First-principles data

Formula & Space group & Case & Method & Remark & Formation energy [eV] \\
\hline
ordered Ga$_{0.125}$Al$_{0.875}$N & No. 6 & V$_{N}^{×}$ (site 3 of 8), 32-atom cell, from the pure elements & DFT (PBEsol) & - & 6.03 \\
ordered GaP$_{0.5}$Sb$_{0.5}$ & No. 160 & Sb$_{i}^{×}$, 28-atom cell, from the pure elements & DFT (LDA) & doubtful: it includes the strain energy of another functional's geometry & 2.22 \\
ScTaMo$_{4}$ & No. 216 & V$_{Mo}^{×}$, 24-atom cell, from the pure elements & MACE-MPA-0 (machine-learned potential) & - & 2.35 \\
B20 CoSi & - & B$_{i}^{×}$, 32-atom cell, Si-rich & PET-MAD-S 1.6 (machine-learned potential) & - & 3.07 \\
CaMg$_{2}$As$_{2}$ & No. 164 & V$_{As}^{×}$, 30-atom cell, from the pure elements & DFT (r2SCAN) & - & 4.39 \\
Laves phase KBi$_{2}$ & - & V$_{K}^{×}$, 24-atom cell, Bi-rich & DFT (r2SCAN) & doubtful: the k-mesh, or the interpolation on it, may be too coarse & 0.73 \\
SnSi3Ge4 & Pm & neutral Ge-on-Si antisite (next to 1 Ge and 3 Si), 32-atom cell, from the pure elements & PET-OMat-S (machine-learned potential) & - & -0.10 \\
ordered Ge$_{0.875}$Si$_{0.125}$ & No. 25 & V$_{Ge}^{×}$ (site 4 of 5), under +3% of biaxial strain in the (100) plane ({110} on the underlying cubic axes), 32-atom cell, Si-rich & PBE+rVV10L & - & 3.13 \\